{"formula": "AuSr2O2Br", "sg": "R-3m", "xc": "HSE06", "theoretical VBM–CBM gap [eV]": 3.88}
{"formula": "In2SiO5", "sg": "Cmcm", "xc": "vdW-DF3-opt1", "theoretical VBM–CBM gap [eV]": 1.78}
{"formula": "Fr3OBr", "sg": "P6_3/mmc", "xc": "HISS", "theoretical VBM–CBM gap [eV]": 2.81}
{"formula": "KBrF2", "sg": "C2/m", "xc": "HSE06", "theoretical VBM–CBM gap [eV]": 4.37}
{"formula": "AuAgBa2Sb2", "sg": "Pc", "case": "+1% strain applied along the [100] axis", "xc": "PBEsol", "theoretical VBM–CBM gap [eV]": 0.00}
{"formula": "Ga2Al2Te5Se", "sg": "Cm", "xc": "LDA", "theoretical VBM–CBM gap [eV]": 0.73}
{"formula": "ZrHf3Se5Te3", "sg": "P3m1", "case": "at the lattice parameters of Hf3TiSe5Te3", "xc": "HISS+SOC", "theoretical VBM–CBM gap [eV]": 0.00}
{"formula": "Hf3ZrAl2", "sg": "P-3m1", "case": "on the lattice of Hf3NbAl2", "xc": "PBEsol+SOC", "theoretical VBM–CBM gap [eV]": 0.00}
{"formula": "Ga4InSb5", "sg": "I-4m2", "xc": "HISS", "theoretical VBM–CBM gap [eV]": 0.99}
{"formula": "Hg2Cd3SeTe4", "sg": "R3m", "xc": "HISS", "theoretical VBM–CBM gap [eV]": 0.96}
{"formula": "SnPbS2", "sg": "R-3m", "case": "+0.5% equibiaxial strain in (0001)", "xc": "r2SCAN0", "remark": "doubtful", "theoretical VBM–CBM gap [eV]": 0.79, "experiment": "unstrained SnPbS2 (Pnma): optical gap = 1.05 eV"}
{"formula": "C11b AlCr2", "case": "+1.6% equibiaxial strain in (110)", "xc": "HSE06", "theoretical VBM–CBM gap [eV]": 0.00}